DFT results

compound	symmetry	system	functional	remark	result
pyrochlore La2Ti2O7	-	electrons as charge carriers	HSE06+SOC	-	Seebeck coefficient at 900 K (doping 1e+18 per cm³) -791 μV/K; Seebeck coefficient at 900 K (doping 1e+19 per cm³) -593 μV/K; Seebeck coefficient at 900 K (doping 1e+20 per cm³) -398 μV/K; Seebeck coefficient at 900 K (doping 1e+21 per cm³) -220 μV/K
rhombohedral YAlO3	R-3c, rhombohedral	electrons as charge carriers	HSE06+SOC	-	Seebeck coefficient at 900 K (doping 1e+18 per cm³) -741 μV/K; Seebeck coefficient at 900 K (doping 1e+19 per cm³) -543 μV/K; Seebeck coefficient at 900 K (doping 1e+20 per cm³) -346 μV/K; Seebeck coefficient at 900 K (doping 1e+21 per cm³) -160 μV/K
AgReO4	I41/a	holes	r2SCAN+SOC	The holes are so heavy that they may hop rather than move in bands, which the calculation assumes	Seebeck coefficient at 900 K (doping 1e+18 per cm³) 871 μV/K; Seebeck coefficient at 900 K (doping 1e+19 per cm³) 673 μV/K; Seebeck coefficient at 900 K (doping 1e+20 per cm³) 474 μV/K; Seebeck coefficient at 900 K (doping 1e+21 per cm³) 276 μV/K
orthorhombic GeO	Pmn2_1, orthorhombic	hole carriers	r2SCAN+SOC	-	Seebeck coefficient at 900 K (doping 1e+18 per cm³) 622 μV/K; Seebeck coefficient at 900 K (doping 1e+19 per cm³) 428 μV/K; Seebeck coefficient at 900 K (doping 1e+20 per cm³) 237 μV/K; Seebeck coefficient at 900 K (doping 1e+21 per cm³) 84 μV/K
Sr2Sb2O7 weberite	-	hole carriers	HSE06+SOC	-	Seebeck coefficient at 900 K (doping 1e+18 per cm³) 775 μV/K; Seebeck coefficient at 900 K (doping 1e+19 per cm³) 576 μV/K; Seebeck coefficient at 900 K (doping 1e+20 per cm³) 378 μV/K; Seebeck coefficient at 900 K (doping 1e+21 per cm³) 184 μV/K
monoclinic Zn3Te2Se	Cc, monoclinic	hole carriers	HSE06+SOC	-	Seebeck coefficient at 900 K (doping 1e+18 per cm³) 625 μV/K; Seebeck coefficient at 900 K (doping 1e+19 per cm³) 428 μV/K; Seebeck coefficient at 900 K (doping 1e+20 per cm³) 238 μV/K; Seebeck coefficient at 900 K (doping 1e+21 per cm³) 87 μV/K
BaAgScF6	P-31c	holes	r2SCAN+SOC	The holes are so heavy that they may hop rather than move in bands, which the calculation assumes	Seebeck coefficient at 900 K (doping 1e+18 per cm³) 875 μV/K; Seebeck coefficient at 900 K (doping 1e+19 per cm³) 676 μV/K; Seebeck coefficient at 900 K (doping 1e+20 per cm³) 478 μV/K; Seebeck coefficient at 900 K (doping 1e+21 per cm³) 277 μV/K
hexagonal CsDyS2	P6_3/mmc, hexagonal	hole carriers	HSE06 hybrid DFT	-	Seebeck coefficient at 900 K (doping 1e+18 per cm³) 755 μV/K; Seebeck coefficient at 900 K (doping 1e+19 per cm³) 557 μV/K; Seebeck coefficient at 900 K (doping 1e+20 per cm³) 360 μV/K; Seebeck coefficient at 900 K (doping 1e+21 per cm³) 177 μV/K
orthorhombic HIO3	P2_12_12_1, orthorhombic	electrons as charge carriers	r2SCAN+SOC	-	Seebeck coefficient at 900 K (doping 1e+18 per cm³) -695 μV/K; Seebeck coefficient at 900 K (doping 1e+19 per cm³) -497 μV/K; Seebeck coefficient at 900 K (doping 1e+20 per cm³) -301 μV/K; Seebeck coefficient at 900 K (doping 1e+21 per cm³) -131 μV/K
triclinic Ba2Zn7F18	P-1, triclinic	hole carriers	r2SCAN+SOC	The holes are so heavy that they may hop rather than move in bands, which the calculation assumes	Seebeck coefficient at 900 K (doping 1e+18 per cm³) 853 μV/K; Seebeck coefficient at 900 K (doping 1e+19 per cm³) 654 μV/K; Seebeck coefficient at 900 K (doping 1e+20 per cm³) 456 μV/K; Seebeck coefficient at 900 K (doping 1e+21 per cm³) 257 μV/K
AgAuS	P21/m	electrons	r2SCAN+SOC	The undoped crystal's own electrons and holes change the coefficient by 10 μV/K or more up to 10¹⁸ per cm³ at 600 K and up to 10¹⁹ at 900 K, and the second set's often at heavier doping and lower temperature too. Those values hang on the gap, and on giving electrons and holes the same relaxation time. r2SCAN usually makes a gap too narrow. HSE06 gives these bands a gap of 0.75 eV	Seebeck coefficient at 900 K (doping 1e+18 per cm³) -136 μV/K; Seebeck coefficient at 900 K (doping 1e+19 per cm³) -214 μV/K; Seebeck coefficient at 900 K (doping 1e+20 per cm³) -98 μV/K
rhombohedral K2Sn(NH2)6	R-3, rhombohedral	electrons as charge carriers	r2SCAN+SOC	-	Seebeck coefficient at 900 K (doping 1e+18 per cm³) -535 μV/K; Seebeck coefficient at 900 K (doping 1e+19 per cm³) -339 μV/K; Seebeck coefficient at 900 K (doping 1e+20 per cm³) -157 μV/K
LiLa2TaO6	P21/c	holes	HSE06+SOC	-	Seebeck coefficient at 900 K (doping 1e+18 per cm³) 871 μV/K; Seebeck coefficient at 900 K (doping 1e+19 per cm³) 672 μV/K; Seebeck coefficient at 900 K (doping 1e+20 per cm³) 474 μV/K; Seebeck coefficient at 900 K (doping 1e+21 per cm³) 276 μV/K
orthorhombic ordered MgSe0.8S0.2	Immm, orthorhombic	hole carriers	r2SCAN+SOC	-	Seebeck coefficient at 900 K (doping 1e+18 per cm³) 689 μV/K; Seebeck coefficient at 900 K (doping 1e+19 per cm³) 491 μV/K; Seebeck coefficient at 900 K (doping 1e+20 per cm³) 299 μV/K; Seebeck coefficient at 900 K (doping 1e+21 per cm³) 145 μV/K
SrMgB2O5	P21/c	holes	HSE06+SOC	The holes are so heavy that they may hop rather than move in bands, which the calculation assumes	Seebeck coefficient at 900 K (doping 1e+18 per cm³) 813 μV/K; Seebeck coefficient at 900 K (doping 1e+19 per cm³) 615 μV/K; Seebeck coefficient at 900 K (doping 1e+20 per cm³) 417 μV/K; Seebeck coefficient at 900 K (doping 1e+21 per cm³) 220 μV/K
monoclinic Ag2SiS3	Cc, monoclinic	electrons as charge carriers	HSE06+SOC	-	Seebeck coefficient at 900 K (doping 1e+18 per cm³) -456 μV/K; Seebeck coefficient at 900 K (doping 1e+19 per cm³) -262 μV/K; Seebeck coefficient at 900 K (doping 1e+20 per cm³) -102 μV/K
Ba10(PO4)6S	P-3	holes	HSE06+SOC	The holes are so heavy that they may hop rather than move in bands, which the calculation assumes	Seebeck coefficient at 900 K (doping 1e+18 per cm³) 743 μV/K; Seebeck coefficient at 900 K (doping 1e+19 per cm³) 544 μV/K; Seebeck coefficient at 900 K (doping 1e+20 per cm³) 345 μV/K; Seebeck coefficient at 900 K (doping 1e+21 per cm³) 133 μV/K
monoclinic YAs3O9	Cc, monoclinic	hole carriers	HSE06+SOC	The holes are so heavy that they may hop rather than move in bands, which the calculation assumes	Seebeck coefficient at 900 K (doping 1e+18 per cm³) 800 μV/K; Seebeck coefficient at 900 K (doping 1e+19 per cm³) 601 μV/K; Seebeck coefficient at 900 K (doping 1e+20 per cm³) 403 μV/K; Seebeck coefficient at 900 K (doping 1e+21 per cm³) 204 μV/K
cubic KH	Fm-3m, cubic	electrons as charge carriers	HSE06+SOC	-	Seebeck coefficient at 900 K (doping 1e+18 per cm³) -679 μV/K; Seebeck coefficient at 900 K (doping 1e+19 per cm³) -481 μV/K; Seebeck coefficient at 900 K (doping 1e+20 per cm³) -286 μV/K; Seebeck coefficient at 900 K (doping 1e+21 per cm³) -115 μV/K
monoclinic Ge2OF4	Cc, monoclinic	hole carriers	HSE06+SOC	The holes are so heavy that they may hop rather than move in bands, which the calculation assumes	Seebeck coefficient at 900 K (doping 1e+18 per cm³) 808 μV/K; Seebeck coefficient at 900 K (doping 1e+19 per cm³) 609 μV/K; Seebeck coefficient at 900 K (doping 1e+20 per cm³) 411 μV/K; Seebeck coefficient at 900 K (doping 1e+21 per cm³) 216 μV/K
AgPN2	I-42d	electrons	HSE06+SOC	-	Seebeck coefficient at 900 K (doping 1e+18 per cm³) -548 μV/K; Seebeck coefficient at 900 K (doping 1e+19 per cm³) -352 μV/K; Seebeck coefficient at 900 K (doping 1e+20 per cm³) -169 μV/K
Ba3P6O6N8	P-3	holes	r2SCAN+SOC	-	Seebeck coefficient at 900 K (doping 1e+18 per cm³) 695 μV/K; Seebeck coefficient at 900 K (doping 1e+19 per cm³) 497 μV/K; Seebeck coefficient at 900 K (doping 1e+20 per cm³) 298 μV/K; Seebeck coefficient at 900 K (doping 1e+21 per cm³) 103 μV/K
monoclinic NbOI3	C2, monoclinic	electrons as charge carriers	HSE06+SOC	-	Seebeck coefficient at 900 K (doping 1e+18 per cm³) -700 μV/K; Seebeck coefficient at 900 K (doping 1e+19 per cm³) -563 μV/K; Seebeck coefficient at 900 K (doping 1e+20 per cm³) -365 μV/K; Seebeck coefficient at 900 K (doping 1e+21 per cm³) -162 μV/K
orthorhombic SrAg2SnS4	I222, orthorhombic	electrons as charge carriers	r2SCAN+SOC	The undoped crystal's own electrons and holes change the coefficient by 10 μV/K or more up to 10¹⁸ per cm³ at 900 K, and the second set's often at heavier doping and lower temperature too. Those values hang on the gap, and on giving electrons and holes the same relaxation time. r2SCAN usually makes a gap too narrow. HSE06 gives these bands a gap of 1.11 eV	Seebeck coefficient at 900 K (doping 1e+18 per cm³) -231 μV/K; Seebeck coefficient at 900 K (doping 1e+19 per cm³) -293 μV/K; Seebeck coefficient at 900 K (doping 1e+20 per cm³) -128 μV/K